Task: estimate the PBEsol (partly with r2SCAN force constants) + T-matrix and Boltzmann transport result for Ni_i in rutile tin dioxide (charge state +2, 2 unpaired electrons, free-carrier scattering neglected, directionally averaged) (remark: the same calculation in r2SCAN missed its lab check on dopants that give free carriers; the defect's scattering is probably a little low; leaves out scattering by the defect's spin or reorientation).
Answer: defect concentration for a 10% reduction in lattice thermal conductivity at 300 K 2.4e+19 cm⁻³ and defect concentration for a 50% reduction in lattice thermal conductivity at 300 K 3.5e+20 cm⁻³

Q: What does LAK on r2SCAN geometries give for a Ga atom (bonded to 4 O; 2.43 Å from the defect) at interstitial H (charge +1; as a hydroxyl; nearest metals In at 2.4 Å, In at 2.4 Å, Ga at 2.4 Å, Zn at 2.6 Å and Zn at 3.2 Å) in amorphous indium gallium zinc oxide with an atomic ratio of In:Ga:Zn = 3:1:2 (remark: such values missed their lab check; a learned potential made the glass)?
A: The ⁷¹Ga quadrupole coupling C_Q (eQV_zz/h) is 10.6 MHz.